Simulation summary

Crystal & Case & Theory & Remark & Binding energy E_b of the cobalt 2p3/2 level with respect to the Fermi energy after calibration to one experimental line [eV] \\
\hline
clean Co(0001) surface & surface Co atom (bonded to 9 Co, and to F of the adsorbate; 0.1 Å above the adsorbate-free surface's top heavy atom; one of 4 alike) beside reacted XeF2 (split into Xe (with no bond to the surface) and 2 × F (on Co)), θ = 1.19 nm⁻² & PBEsol ΔSCF on r2SCAN+rVV10 geometries & its lab check passed, but had no case like this; its calibration, in a metal, may not carry over; other products may be lower; about the mean of a spin-split line & 778.15 \\